Relaxed structures from a DFT study of interstitial O at the 1/2⟨110⟩ 60° dislocation in Pt (Fm-3m)

They can include metastable forms and reference structures, such as a clean host or a free molecule. Learned potentials proposed many of the starting structures, and made any amorphous part.

The defect in the dipole's cell (OPt630), relaxed in PBEsol with the first 426 atoms held:
631
Lattice="42.2779 0 -0.6929 1.1936 27.1104 0.6847 0 0 8.3149" pbc="T T T"
Pt 19.886 1.14 -0.294
Pt 40.86 10.074 -0.264
Pt 42.398 12.442 -0.335
Pt 14.929 1.365 -0.198
Pt 28.166 5.28 -0.194
Pt 23.306 5.441 -0.23
Pt 25.012 7.633 -0.173
Pt 39.349 7.726 -0.17
Pt 36.134 9.88 -0.16
Pt 37.696 12.225 -0.211
Pt 41.211 3.319 -0.053
Pt 33.006 5.25 -0.098
Pt 37.839 5.403 -0.083
Pt 29.799 7.508 -0.136
Pt 34.577 7.553 -0.115
Pt 31.403 9.778 -0.118
Pt 26.667 9.852 -0.117
Pt 39.685 1.034 0.012
Pt 36.293 3.096 -0.031
Pt 20.491 14.74 0.061
Pt 6.497 8.136 0.16
Pt 19.104 19.406 0.208
Pt 3.283 10.302 0.276
Pt 1.832 7.935 0.397
Pt 19.376 26.111 0.375
Pt 3.902 3.552 0.641
Pt 0.425 5.613 0.55
Pt 2.385 1.282 0.67
Pt 5.384 5.79 0.67
Pt 7.409 1.505 0.841
Pt 42.799 23.824 0.782
Pt 41.306 21.53 0.872
Pt 17.409 1.259 1.143
Pt 40.049 12.33 1.115
Pt 41.607 14.702 1.062
Pt 12.444 1.446 1.191
Pt 19.124 3.394 1.151
Pt 9.064 3.68 1.159
Pt 30.59 5.237 1.244
Pt 25.738 5.352 1.16
Pt 20.866 5.542 1.173
Pt 15.929 5.752 1.247
Pt 27.405 7.556 1.227
Pt 22.625 7.728 1.214
Pt 41.734 7.829 1.162
Pt 38.498 9.97 1.181
Pt 14.135 3.605 1.255
Pt 35.419 5.313 1.308
Pt 40.266 5.507 1.277
Pt 10.762 5.854 1.346
Pt 32.19 7.507 1.269
Pt 36.963 7.631 1.253
Pt 17.899 7.949 1.26
Pt 13.284 8.148 1.343
Pt 29.034 9.793 1.27
Pt 33.769 9.811 1.255
Pt 24.306 9.941 1.27
Pt 19.616 10.17 1.302
Pt 42.171 1.156 1.377
Pt 38.747 3.204 1.353
Pt 8.763 8.133 1.436
Pt 14.958 10.408 1.369
Pt 21.236 12.392 1.36
Pt 16.558 12.638 1.411
Pt 2.049 26.11 1.411
Pt 7.009 26.345 1.436
Pt 10.299 10.499 1.458
Pt 11.866 12.784 1.473
Pt 18.149 14.861 1.467
Pt 13.451 15.044 1.499
Pt 8.742 15.061 1.545
Pt 19.773 17.083 1.526
Pt 15.062 17.283 1.539
Pt 10.327 17.362 1.539
Pt 7.154 19.589 1.536
Pt 3.893 21.74 1.505
Pt 8.726 21.892 1.52
Pt 5.439 24.047 1.453
Pt 5.625 10.413 1.583
Pt 7.17 12.741 1.56
Pt 4.032 14.919 1.631
Pt 5.595 17.263 1.58
Pt 2.381 19.417 1.591
Pt 16.719 19.502 1.596
Pt 11.931 19.631 1.558
Pt 13.566 21.857 1.617
Pt 10.327 24.161 1.561
Pt 4.186 8.041 1.68
Pt 0.937 10.184 1.742
Pt 2.468 12.557 1.679
Pt 0.869 17.07 1.684
Pt 18.426 21.693 1.653
Pt 15.229 24.049 1.711
Pt 11.971 26.372 1.709
Pt 16.908 26.219 1.792
Pt 2.878 5.714 1.933
Pt 1.406 3.435 2.005
Pt 4.893 1.414 2.082
Pt 41.839 25.987 2.124
Pt 6.46 3.672 2.175
Pt 42.273 19.314 2.337
Pt 42.398 12.442 2.437
Pt 40.791 16.959 2.449
Pt 19.886 1.14 2.478
Pt 9.943 1.492 2.474
Pt 21.594 3.28 2.498
Pt 23.306 5.441 2.541
Pt 40.859 10.074 2.507
Pt 14.929 1.365 2.573
Pt 16.637 3.508 2.587
Pt 28.166 5.28 2.577
Pt 18.411 5.65 2.59
Pt 8.079 5.824 2.644
Pt 29.799 7.508 2.636
Pt 25.012 7.633 2.599
Pt 39.349 7.726 2.602
Pt 20.252 7.835 2.617
Pt 36.134 9.88 2.612
Pt 37.696 12.225 2.561
Pt 36.293 3.096 2.741
Pt 41.211 3.319 2.719
Pt 11.615 3.668 2.662
Pt 33.006 5.25 2.674
Pt 37.839 5.403 2.688
Pt 13.394 5.828 2.683
Pt 34.577 7.553 2.657
Pt 15.576 8.061 2.684
Pt 31.403 9.778 2.654
Pt 26.667 9.852 2.654
Pt 21.955 10.049 2.667
Pt 17.285 10.295 2.717
Pt 39.685 1.034 2.783
Pt 11.017 8.177 2.773
Pt 12.629 10.482 2.798
Pt 18.898 12.518 2.77
Pt 14.214 12.732 2.826
Pt 20.491 14.74 2.833
Pt 2.986 23.939 2.84
Pt 4.534 26.236 2.789
Pt 6.497 8.136 2.932
Pt 7.97 10.47 2.898
Pt 9.519 12.784 2.899
Pt 15.803 14.967 2.87
Pt 11.096 15.078 2.904
Pt 17.423 17.193 2.923
Pt 7.96 17.331 2.938
Pt 12.695 17.344 2.923
Pt 4.767 19.512 2.939
Pt 9.541 19.634 2.925
Pt 1.466 21.637 2.916
Pt 6.312 21.83 2.886
Pt 11.142 21.902 2.95
Pt 7.883 24.131 2.87
Pt 9.486 26.403 2.935
Pt 3.283 10.302 3.048
Pt 4.817 12.664 3.001
Pt 6.387 15.004 2.968
Pt 3.231 17.173 3.01
Pt 19.104 19.406 2.98
Pt 14.325 19.58 2.967
Pt 15.994 21.783 3.035
Pt 12.779 24.121 3.044
Pt 1.679 14.814 3.077
Pt 17.681 23.958 3.103
Pt 19.376 26.111 3.147
Pt 1.832 7.935 3.169
Pt 14.443 26.308 3.173
Pt 0.425 5.613 3.322
Pt 2.385 1.282 3.441
Pt 3.902 3.552 3.412
Pt 5.385 5.79 3.442
Pt 7.409 1.505 3.613
Pt 41.306 21.53 3.643
Pt 42.799 23.824 3.553
Pt 41.607 14.702 3.833
Pt 17.409 1.259 3.915
Pt 19.124 3.394 3.923
Pt 9.064 3.68 3.931
Pt 25.738 5.352 3.931
Pt 20.866 5.543 3.944
Pt 41.734 7.829 3.933
Pt 40.049 12.33 3.886
Pt 12.444 1.446 3.963
Pt 14.135 3.605 4.027
Pt 30.59 5.237 4.016
Pt 40.266 5.507 4.048
Pt 15.929 5.752 4.018
Pt 32.19 7.507 4.04
Pt 27.405 7.556 3.998
Pt 36.963 7.631 4.025
Pt 22.625 7.728 3.986
Pt 17.9 7.949 4.032
Pt 29.034 9.793 4.042
Pt 33.769 9.811 4.026
Pt 24.306 9.941 4.042
Pt 38.498 9.97 3.953
Pt 42.171 1.156 4.149
Pt 38.747 3.204 4.125
Pt 35.419 5.313 4.079
Pt 10.763 5.854 4.118
Pt 13.284 8.148 4.114
Pt 19.616 10.17 4.074
Pt 14.958 10.408 4.14
Pt 21.236 12.392 4.132
Pt 8.763 8.133 4.208
Pt 10.299 10.499 4.23
Pt 16.558 12.638 4.183
Pt 11.866 12.784 4.245
Pt 18.149 14.861 4.239
Pt 5.439 24.047 4.225
Pt 2.049 26.11 4.182
Pt 7.009 26.345 4.208
Pt 7.17 12.741 4.331
Pt 13.451 15.044 4.271
Pt 8.742 15.061 4.316
Pt 19.773 17.083 4.298
Pt 15.062 17.283 4.311
Pt 10.327 17.362 4.311
Pt 7.153 19.589 4.308
Pt 11.931 19.631 4.33
Pt 3.893 21.74 4.277
Pt 8.726 21.892 4.292
Pt 10.327 24.161 4.332
Pt 5.625 10.413 4.355
Pt 2.468 12.557 4.45
Pt 4.032 14.919 4.403
Pt 5.595 17.263 4.352
Pt 2.381 19.417 4.362
Pt 16.719 19.502 4.367
Pt 18.426 21.693 4.425
Pt 13.566 21.857 4.389
Pt 4.186 8.041 4.452
Pt 0.937 10.184 4.514
Pt 0.869 17.07 4.456
Pt 15.229 24.049 4.482
Pt 11.971 26.372 4.48
Pt 16.908 26.219 4.564
Pt 2.878 5.714 4.705
Pt 1.406 3.435 4.777
Pt 4.894 1.414 4.854
Pt 6.46 3.672 4.947
Pt 41.839 25.987 4.895
Pt 42.273 19.314 5.109
Pt 19.886 1.14 5.25
Pt 9.943 1.492 5.246
Pt 42.398 12.442 5.208
Pt 40.791 16.959 5.22
Pt 14.929 1.365 5.345
Pt 21.594 3.28 5.27
Pt 28.166 5.28 5.349
Pt 23.306 5.441 5.313
Pt 40.859 10.074 5.279
Pt 37.696 12.225 5.332
Pt 16.638 3.508 5.359
Pt 11.615 3.668 5.433
Pt 33.006 5.25 5.445
Pt 18.412 5.65 5.362
Pt 8.079 5.824 5.416
Pt 29.799 7.508 5.408
Pt 25.012 7.633 5.37
Pt 34.577 7.553 5.428
Pt 39.349 7.726 5.373
Pt 20.252 7.835 5.389
Pt 31.403 9.778 5.425
Pt 26.667 9.852 5.426
Pt 36.134 9.88 5.384
Pt 21.955 10.049 5.439
Pt 36.293 3.096 5.513
Pt 41.211 3.319 5.491
Pt 37.839 5.403 5.46
Pt 13.394 5.828 5.455
Pt 15.576 8.061 5.456
Pt 11.017 8.177 5.545
Pt 17.285 10.295 5.489
Pt 18.898 12.518 5.542
Pt 39.685 1.034 5.555
Pt 12.629 10.482 5.569
Pt 14.214 12.732 5.597
Pt 20.491 14.74 5.604
Pt 15.803 14.967 5.641
Pt 2.986 23.939 5.612
Pt 7.883 24.131 5.642
Pt 4.534 26.236 5.56
Pt 6.497 8.136 5.703
Pt 7.97 10.47 5.67
Pt 9.519 12.784 5.67
Pt 6.387 15.004 5.739
Pt 11.096 15.078 5.675
Pt 17.423 17.193 5.695
Pt 7.96 17.331 5.71
Pt 12.695 17.344 5.695
Pt 4.767 19.512 5.711
Pt 9.541 19.634 5.697
Pt 14.325 19.58 5.739
Pt 1.465 21.637 5.688
Pt 6.312 21.83 5.658
Pt 11.142 21.902 5.722
Pt 9.486 26.403 5.706
Pt 3.283 10.302 5.819
Pt 4.817 12.664 5.772
Pt 1.679 14.814 5.848
Pt 3.231 17.173 5.782
Pt 19.104 19.406 5.751
Pt 15.994 21.783 5.807
Pt 12.779 24.121 5.815
Pt 1.832 7.935 5.94
Pt 17.68 23.958 5.875
Pt 19.376 26.111 5.919
Pt 14.443 26.308 5.944
Pt 0.425 5.613 6.093
Pt 2.385 1.282 6.213
Pt 3.902 3.552 6.184
Pt 5.385 5.79 6.213
Pt 42.799 23.824 6.325
Pt 7.409 1.505 6.384
Pt 41.306 21.53 6.415
Pt 41.607 14.702 6.605
Pt 17.409 1.259 6.687
Pt 12.444 1.446 6.735
Pt 19.124 3.394 6.695
Pt 9.064 3.68 6.702
Pt 25.738 5.352 6.703
Pt 20.866 5.543 6.716
Pt 41.734 7.829 6.705
Pt 38.498 9.97 6.725
Pt 40.049 12.33 6.658
Pt 14.135 3.605 6.798
Pt 30.59 5.237 6.788
Pt 40.266 5.507 6.82
Pt 15.929 5.752 6.79
Pt 32.19 7.507 6.812
Pt 27.405 7.556 6.77
Pt 36.963 7.631 6.797
Pt 22.625 7.728 6.758
Pt 17.9 7.949 6.803
Pt 29.034 9.793 6.814
Pt 33.769 9.811 6.798
Pt 24.306 9.941 6.814
Pt 19.616 10.17 6.846
Pt 42.171 1.156 6.921
Pt 38.747 3.204 6.897
Pt 35.419 5.313 6.851
Pt 10.762 5.854 6.889
Pt 13.284 8.148 6.886
Pt 14.958 10.408 6.912
Pt 21.236 12.392 6.904
Pt 8.763 8.133 6.98
Pt 10.299 10.499 7.002
Pt 16.558 12.638 6.954
Pt 11.866 12.784 7.017
Pt 18.149 14.861 7.011
Pt 13.451 15.044 7.042
Pt 3.893 21.74 7.048
Pt 5.439 24.047 6.996
Pt 2.049 26.11 6.954
Pt 7.009 26.345 6.979
Pt 5.625 10.413 7.126
Pt 7.17 12.741 7.103
Pt 8.742 15.061 7.088
Pt 19.773 17.083 7.07
Pt 5.595 17.263 7.123
Pt 15.062 17.283 7.083
Pt 10.327 17.362 7.083
Pt 2.381 19.417 7.134
Pt 16.719 19.502 7.139
Pt 7.153 19.589 7.08
Pt 11.931 19.631 7.101
Pt 8.726 21.892 7.063
Pt 10.327 24.161 7.104
Pt 4.186 8.041 7.224
Pt 2.468 12.557 7.222
Pt 4.032 14.919 7.174
Pt 0.869 17.07 7.227
Pt 18.426 21.693 7.196
Pt 13.566 21.857 7.16
Pt 0.937 10.184 7.286
Pt 15.229 24.049 7.254
Pt 16.908 26.219 7.336
Pt 11.971 26.372 7.252
Pt 1.406 3.435 7.549
Pt 2.878 5.714 7.477
Pt 4.893 1.414 7.625
Pt 6.46 3.672 7.718
Pt 41.839 25.987 7.667
Pt 42.273 19.314 7.88
Pt 9.943 1.492 8.018
Pt 21.594 3.28 8.042
Pt 40.791 16.959 7.992
Pt 16.637 3.508 8.131
Pt 18.411 5.65 8.134
Pt 11.615 3.668 8.205
Pt 8.079 5.824 8.187
Pt 13.393 5.828 8.227
Pt 20.252 7.835 8.16
Pt 15.576 8.061 8.227
Pt 21.955 10.049 8.211
Pt 11.017 8.177 8.317
Pt 17.285 10.295 8.261
Pt 12.629 10.482 8.341
Pt 18.898 12.518 8.314
Pt 4.533 26.236 8.332
Pt 7.97 10.47 8.442
Pt 14.214 12.732 8.369
Pt 9.519 12.784 8.442
Pt 15.803 14.967 8.413
Pt 11.096 15.078 8.447
Pt 6.312 21.83 8.429
Pt 2.986 23.939 8.384
Pt 7.883 24.131 8.414
Pt 4.817 12.664 8.544
Pt 6.387 15.004 8.511
Pt 17.423 17.193 8.467
Pt 7.96 17.331 8.482
Pt 12.695 17.344 8.467
Pt 4.767 19.512 8.483
Pt 9.541 19.634 8.468
Pt 14.325 19.58 8.511
Pt 1.465 21.637 8.46
Pt 11.142 21.902 8.493
Pt 9.485 26.403 8.478
Pt 1.679 14.814 8.62
Pt 3.231 17.173 8.554
Pt 15.994 21.783 8.578
Pt 17.68 23.958 8.647
Pt 12.779 24.121 8.587
Pt 14.443 26.308 8.716
Pt 24.834 0.921 -0.345
Pt 26.509 3.087 -0.264
Pt 39.262 14.586 -0.261
Pt 29.784 0.771 -0.238
Pt 31.407 2.989 -0.134
Pt 28.275 12.087 -0.076
Pt 32.989 12.069 -0.121
Pt 29.863 14.333 -0.052
Pt 34.567 14.391 -0.143
Pt 34.746 0.83 -0.025
Pt 23.576 12.269 -0.046
Pt 25.167 14.487 0.008
Pt 31.438 16.6 -0.043
Pt 26.763 16.706 0.053
Pt 22.111 16.957 0.117
Pt 28.434 18.952 0.08
Pt 23.806 19.176 0.164
Pt 25.683 21.385 0.21
Pt 27.61 23.538 0.204
Pt 20.848 21.596 0.251
Pt 22.601 23.756 0.276
Pt 29.317 25.717 0.32
Pt 24.33 25.89 0.291
Pt 31.478 21.276 0.414
Pt 32.821 23.537 0.369
Pt 34.383 25.705 0.579
Pt 36.368 21.365 0.689
Pt 37.85 23.608 0.748
Pt 39.362 25.869 0.746
Pt 39.899 19.209 1.01
Pt 27.3 0.823 1.07
Pt 22.36 1.028 1.052
Pt 24.055 3.178 1.102
Pt 38.45 16.841 1.135
Pt 28.957 3.013 1.174
Pt 35.344 12.134 1.224
Pt 36.916 14.479 1.187
Pt 35.23 19.013 1.208
Pt 32.244 0.751 1.267
Pt 33.845 3.019 1.323
Pt 30.631 12.052 1.291
Pt 25.922 12.164 1.324
Pt 32.216 14.341 1.289
Pt 33.775 16.655 1.275
Pt 37.205 0.915 1.402
Pt 27.514 14.396 1.367
Pt 22.83 14.611 1.422
Pt 29.101 16.642 1.392
Pt 30.695 18.938 1.385
Pt 24.442 16.834 1.474
Pt 26.136 19.067 1.514
Pt 28.135 21.285 1.543
Pt 21.461 19.291 1.575
Pt 23.255 21.486 1.608
Pt 30.097 23.444 1.617
Pt 25.069 23.648 1.625
Pt 33.748 21.317 1.745
Pt 20.133 23.859 1.696
Pt 26.811 25.775 1.657
Pt 21.846 26.002 1.718
Pt 31.803 25.626 1.797
Pt 35.289 23.514 1.991
Pt 36.846 25.752 2.089
Pt 38.854 21.433 2.225
Pt 40.326 23.709 2.181
Pt 24.827 0.919 2.425
Pt 29.761 0.747 2.532
Pt 26.507 3.082 2.505
Pt 39.262 14.586 2.511
Pt 37.548 19.104 2.477
Pt 31.397 2.98 2.638
Pt 32.989 12.076 2.647
Pt 34.567 14.392 2.627
Pt 36.114 16.731 2.591
Pt 34.709 0.802 2.744
Pt 28.275 12.09 2.694
Pt 23.576 12.27 2.726
Pt 29.865 14.341 2.717
Pt 31.44 16.614 2.719
Pt 32.955 18.977 2.703
Pt 25.17 14.494 2.78
Pt 26.771 16.726 2.822
Pt 22.112 16.957 2.888
Pt 28.442 18.98 2.855
Pt 23.806 19.175 2.933
Pt 30.526 21.22 2.969
Pt 25.658 21.379 2.966
Pt 20.839 21.593 3.023
Pt 27.552 23.526 2.986
Pt 22.588 23.751 3.049
Pt 32.578 23.36 3.136
Pt 29.283 25.668 3.087
Pt 24.319 25.888 3.063
Pt 34.281 25.634 3.345
Pt 36.341 21.361 3.452
Pt 37.827 23.6 3.513
Pt 39.348 25.865 3.514
Pt 27.292 0.822 3.839
Pt 22.359 1.028 3.825
Pt 39.899 19.209 3.78
Pt 28.953 3.012 3.943
Pt 24.054 3.178 3.872
Pt 38.45 16.841 3.906
Pt 32.232 0.74 4.032
Pt 35.344 12.134 3.995
Pt 36.916 14.479 3.959
Pt 33.776 16.647 4.043
Pt 35.244 18.995 3.973
Pt 33.843 3.015 4.089
Pt 30.631 12.05 4.06
Pt 25.923 12.165 4.094
Pt 32.218 14.332 4.059
Pt 27.513 14.396 4.136
Pt 37.204 0.915 4.168
Pt 22.829 14.611 4.193
Pt 29.098 16.632 4.163
Pt 24.442 16.833 4.244
Pt 30.707 18.893 4.187
Pt 26.136 19.066 4.284
Pt 21.462 19.292 4.346
Pt 28.128 21.285 4.336
Pt 23.255 21.486 4.386
Pt 25.061 23.645 4.398
Pt 26.8 25.773 4.431
Pt 33.804 21.301 4.457
Pt 30.081 23.404 4.456
Pt 20.131 23.859 4.47
Pt 21.845 26.002 4.491
Pt 31.777 25.608 4.557
Pt 35.303 23.518 4.749
Pt 40.327 23.708 4.949
Pt 36.849 25.753 4.852
Pt 38.853 21.432 4.993
Pt 24.83 0.921 5.197
Pt 29.768 0.765 5.3
Pt 26.506 3.088 5.275
Pt 39.263 14.586 5.282
Pt 37.552 19.098 5.25
Pt 31.402 2.985 5.407
Pt 32.99 12.069 5.419
Pt 34.567 14.389 5.4
Pt 36.113 16.727 5.367
Pt 34.737 0.822 5.513
Pt 28.274 12.086 5.465
Pt 23.576 12.269 5.498
Pt 29.862 14.328 5.488
Pt 31.443 16.575 5.487
Pt 32.979 18.925 5.47
Pt 25.167 14.487 5.551
Pt 26.763 16.708 5.591
Pt 28.435 18.958 5.625
Pt 31.451 21.205 5.583
Pt 22.11 16.957 5.66
Pt 23.804 19.176 5.703
Pt 25.683 21.381 5.727
Pt 20.848 21.596 5.795
Pt 27.588 23.533 5.77
Pt 22.598 23.756 5.823
Pt 29.298 25.701 5.846
Pt 24.327 25.889 5.837
Pt 32.765 23.495 5.918
Pt 34.357 25.684 6.116
Pt 36.38 21.364 6.23
Pt 37.857 23.609 6.285
Pt 39.364 25.871 6.283
Pt 27.3 0.836 6.61
Pt 22.362 1.029 6.596
Pt 24.055 3.178 6.645
Pt 39.9 19.207 6.552
Pt 28.957 3.018 6.716
Pt 36.916 14.477 6.73
Pt 38.45 16.839 6.678
Pt 32.269 0.772 6.806
Pt 30.632 12.049 6.833
Pt 35.344 12.135 6.768
Pt 32.218 14.325 6.836
Pt 33.775 16.647 6.824
Pt 35.244 19.008 6.752
Pt 37.221 0.922 6.942
Pt 33.853 3.027 6.861
Pt 25.923 12.163 6.867
Pt 27.514 14.392 6.909
Pt 29.096 16.622 6.935
Pt 30.703 18.862 6.92
Pt 22.828 14.611 6.965
Pt 24.439 16.831 7.016
Pt 26.124 19.044 7.055
Pt 21.464 19.294 7.119
Pt 28.023 21.22 7.094
Pt 23.277 21.49 7.154
O 30.055 21.542 7.159
Pt 25.091 23.648 7.171
Pt 30.193 23.559 7.21
Pt 20.136 23.86 7.241
Pt 26.821 25.779 7.203
Pt 33.837 21.335 7.264
Pt 31.842 25.685 7.334
Pt 21.849 26.003 7.262
Pt 35.36 23.54 7.523
Pt 36.888 25.771 7.626
Pt 40.335 23.71 7.724
Pt 38.862 21.432 7.769
Pt 37.55 19.1 8.025
Pt 36.113 16.73 8.138
Pt 32.955 18.966 8.233

The defect in the perfect supercell (OPt243), relaxed in PBEsol with the first 33 atoms held:
244
Lattice="21.6026 0 1.3858 12.0015 20.3671 1.3858 0 0 8.3149" pbc="T T T"
Pt 4.001 2.263 1.386
Pt 10.401 4.526 1.386
Pt 16.802 6.789 1.386
Pt 6.401 2.263 2.772
Pt 3.2 4.526 2.772
Pt 22.403 4.526 2.772
Pt 14.402 6.789 2.772
Pt 19.202 6.789 2.772
Pt 17.602 11.315 2.772
Pt 4.001 2.263 4.157
Pt 10.401 4.526 4.157
Pt 16.802 6.789 4.157
Pt 21.603 6.789 4.157
Pt 18.402 9.052 4.157
Pt 6.401 2.263 5.543
Pt 3.2 4.526 5.543
Pt 22.403 4.526 5.543
Pt 14.402 6.789 5.543
Pt 19.202 6.789 5.543
Pt 17.602 11.315 5.543
Pt 4.001 2.263 6.929
Pt 10.401 4.526 6.929
Pt 16.802 6.789 6.929
Pt 21.603 6.789 6.929
Pt 18.402 9.052 6.929
Pt 6.401 2.263 8.315
Pt 3.2 4.526 8.315
Pt 22.403 4.526 8.315
Pt 14.402 6.789 8.315
Pt 19.202 6.789 8.315
Pt 17.602 11.315 8.315
Pt 21.603 6.789 9.701
Pt 18.402 9.052 9.701
Pt 0.004 0.004 0.002
Pt 2.413 0.011 1.386
Pt 7.205 0.003 1.387
Pt 11.993 0.02 1.393
Pt 16.806 0.015 1.39
Pt 8.801 2.263 1.386
Pt 13.6 2.287 1.391
Pt 18.407 2.266 1.387
Pt 5.598 4.521 1.385
Pt 15.205 4.534 1.387
Pt 7.203 6.772 1.383
Pt 12.005 6.793 1.387
Pt 8.814 9.023 1.378
Pt 13.605 9.054 1.388
Pt 10.405 11.316 1.387
Pt 15.202 11.312 1.388
Pt 12.005 13.577 1.387
Pt 13.636 15.841 1.38
Pt 8.017 11.213 2.746
Pt 11.307 15.86 2.748
Pt 25.505 15.865 2.748
Pt 27.149 18.191 2.749
Pt 0.02 0.026 2.775
Pt 4.812 0.005 2.773
Pt 9.599 0.005 2.774
Pt 14.396 0.03 2.781
Pt 19.207 0.007 2.774
Pt 1.605 2.272 2.773
Pt 11.2 2.272 2.774
Pt 16.007 2.271 2.775
Pt 20.805 2.27 2.773
Pt 8.001 4.516 2.771
Pt 12.8 4.537 2.774
Pt 17.605 4.528 2.773
Pt 4.795 6.775 2.771
Pt 9.607 6.775 2.769
Pt 24 6.788 2.771
Pt 6.396 9.004 2.768
Pt 20.801 9.05 2.772
Pt 25.601 9.048 2.772
Pt 11.206 9.052 2.774
Pt 16.003 9.052 2.773
Pt 12.8 11.318 2.777
Pt 22.403 11.31 2.773
Pt 27.206 11.31 2.775
Pt 9.6 13.581 2.784
Pt 14.406 13.575 2.775
Pt 19.198 13.571 2.775
Pt 23.993 13.571 2.775
Pt 28.797 13.582 2.787
Pt 16.019 15.841 2.772
Pt 20.786 15.835 2.778
Pt 30.399 15.849 2.786
Pt 12.847 18.125 2.77
Pt 17.614 18.107 2.773
Pt 22.386 18.11 2.779
Pt 32.011 18.104 2.777
Pt 27.86 15.946 3.97
Pt 2.413 0.011 4.162
Pt 7.205 0.002 4.159
Pt 11.994 0.014 4.16
Pt 8.801 2.262 4.158
Pt 13.602 2.279 4.159
Pt 18.405 2.264 4.16
Pt 5.599 4.516 4.158
Pt 15.205 4.53 4.158
Pt 20.004 4.529 4.158
Pt 7.202 6.759 4.159
Pt 12.004 6.794 4.159
Pt 8.81 9.005 4.16
Pt 23.197 9.048 4.157
Pt 13.604 9.055 4.159
Pt 10.398 11.312 4.162
Pt 15.201 11.314 4.16
Pt 20.003 11.311 4.159
Pt 24.799 11.309 4.158
Pt 12.005 13.583 4.162
Pt 16.803 13.575 4.16
Pt 21.601 13.57 4.161
Pt 26.412 13.574 4.162
Pt 13.65 15.849 4.163
Pt 18.403 15.838 4.162
Pt 23.178 15.839 4.168
Pt 15.232 18.115 4.161
Pt 20.002 18.105 4.161
Pt 24.784 18.122 4.169
Pt 29.611 18.099 4.162
Pt 0.003 0.003 5.548
Pt 4.807 0.004 5.546
Pt 9.598 0.005 5.545
Pt 14.395 0.03 5.542
Pt 19.206 0.005 5.55
Pt 1.601 2.266 5.545
Pt 11.2 2.272 5.544
Pt 16.008 2.271 5.544
Pt 20.804 2.269 5.547
Pt 8.001 4.515 5.545
Pt 12.8 4.537 5.543
Pt 17.606 4.528 5.543
Pt 4.795 6.774 5.546
Pt 9.607 6.775 5.548
Pt 23.996 6.782 5.544
Pt 20.8 9.049 5.544
Pt 25.584 9.024 5.545
Pt 11.206 9.052 5.546
Pt 16.003 9.052 5.543
Pt 27.171 11.211 5.548
Pt 12.799 11.318 5.546
Pt 22.404 11.311 5.545
Pt 9.6 13.579 5.544
Pt 14.406 13.575 5.547
Pt 19.202 13.573 5.545
Pt 24.011 13.575 5.547
O 28.825 15.26 5.547
Pt 16.018 15.841 5.549
Pt 20.795 15.836 5.546
Pt 25.589 15.847 5.547
Pt 30.687 15.94 5.548
Pt 17.614 18.107 5.547
Pt 22.393 18.109 5.546
Pt 27.194 18.117 5.548
Pt 32.093 18.169 5.548
Pt 28.808 20.362 5.547
Pt 6.396 9.003 5.553
Pt 8.018 11.211 5.577
Pt 28.808 13.279 5.552
Pt 11.303 15.859 5.579
Pt 12.846 18.125 5.555
Pt 2.404 0.003 6.932
Pt 7.203 0.002 6.93
Pt 11.992 0.021 6.928
Pt 16.806 0.014 6.933
Pt 8.801 2.263 6.93
Pt 13.6 2.287 6.927
Pt 18.407 2.265 6.932
Pt 5.599 4.52 6.931
Pt 15.205 4.534 6.929
Pt 20.004 4.527 6.93
Pt 7.202 6.771 6.935
Pt 12.005 6.794 6.93
Pt 8.813 9.022 6.942
Pt 23.198 9.048 6.931
Pt 13.605 9.054 6.93
Pt 10.405 11.314 6.937
Pt 15.202 11.312 6.93
Pt 20.003 11.311 6.93
Pt 24.8 11.309 6.934
Pt 12.005 13.576 6.938
Pt 16.804 13.574 6.931
Pt 21.6 13.569 6.93
Pt 26.411 13.574 6.933
Pt 13.636 15.841 6.944
Pt 18.405 15.838 6.929
Pt 23.178 15.839 6.928
Pt 15.22 18.109 6.937
Pt 20.002 18.104 6.931
Pt 24.783 18.122 6.925
Pt 29.61 18.099 6.935
Pt 27.859 15.944 7.128
Pt 4.808 0.004 8.315
Pt 9.599 0.005 8.317
Pt 14.388 0.053 8.318
Pt 1.601 2.266 8.315
Pt 11.2 2.273 8.316
Pt 16.007 2.279 8.317
Pt 20.804 2.264 8.317
Pt 8.001 4.519 8.316
Pt 12.801 4.536 8.316
Pt 17.606 4.529 8.316
Pt 4.799 6.786 8.316
Pt 9.609 6.777 8.316
Pt 24.001 6.788 8.316
Pt 6.403 9.044 8.318
Pt 20.802 9.05 8.316
Pt 25.601 9.048 8.318
Pt 11.21 9.052 8.317
Pt 16.004 9.051 8.316
Pt 8.005 11.309 8.319
Pt 12.804 11.317 8.319
Pt 22.403 11.31 8.317
Pt 27.207 11.31 8.319
Pt 9.588 13.588 8.321
Pt 14.409 13.572 8.318
Pt 19.199 13.572 8.316
Pt 23.994 13.57 8.318
Pt 28.795 13.582 8.312
Pt 11.21 15.841 8.32
Pt 16.019 15.839 8.319
Pt 20.787 15.834 8.315
Pt 30.4 15.847 8.314
Pt 25.506 15.865 8.347
Pt 12.809 18.106 8.32
Pt 17.61 18.105 8.317
Pt 22.385 18.109 8.314
Pt 32.009 18.103 8.321
Pt 27.15 18.191 8.346
Pt 20.004 4.528 9.701
Pt 23.203 9.051 9.702
Pt 20.002 11.309 9.702
Pt 24.808 11.315 9.703
Pt 16.803 13.574 9.703
Pt 21.591 13.568 9.703
Pt 26.398 13.586 9.706
Pt 18.405 15.837 9.704
Pt 23.152 15.838 9.704
Pt 27.941 15.889 9.706
Pt 15.22 18.11 9.701
Pt 20 18.104 9.703
Pt 24.752 18.142 9.704
Pt 29.594 18.11 9.707
Pt 31.206 20.364 9.705
